Calculated properties

At the r2SCAN level, Hf3NiRhAuAl3 [P-6] shows a mean imaginary part of the interband dielectric function from 800 to 2500 nm of 29. According to r2SCAN, W3Ta2Ti [P4/mmm, #123] has a magnitude of C_Q(Ta) of 78.0 MHz and a highest NQR transition frequency for Ta of 16.7 MHz. According to r2SCAN, Sc2Mg2Ag3 [R-3m] has a formation energy of -0.16 eV/atom. At the r2SCAN level, Ir6CrTi [P-6m2, #187] shows a K_0 of 308 GPa. According to r²SCAN+rVV10, C10H22MgN4O16P4 [P-1, #2] has a P 3p electron count per atom (filled states) of 1.4, a VBM-referenced center of mass of the occupied P 3p partial DOS of -5.70 eV, an O 2p electron count per atom (filled states) of 5.0 and a VBM-referenced center of mass of the occupied O 2p partial DOS of -3.35 eV. At the r²SCAN+rVV10 level, C28H22CuF12N8OP2 [C2] shows an average volume of copper atoms by Bader partitioning of 10.6 Å^3, an average volume of carbon atoms by Bader partitioning of 10.3 Å^3, an average volume of phosphorus atoms by Bader partitioning of 2.1 Å^3, an average volume of oxygen atoms by Bader partitioning of 18.3 Å^3, an average volume of nitrogen atoms by Bader partitioning of 13.2 Å^3 and an average volume of hydrogen atoms by Bader partitioning of 5.6 Å^3. At the r2SCAN level, Nb3TiC2As2 [P3m1, #156] shows a reflectance (λ = 450 nm) of 48 %, a reflectance (λ = 550 nm) of 50 %, a reflectance (λ = 633 nm) of 55 % and a reflectance (λ = 650 nm) of 55 %. At the r²SCAN+rVV10 level, C20H32CoN6O12 [P-1] shows a saturation magnetization of 0.055 T.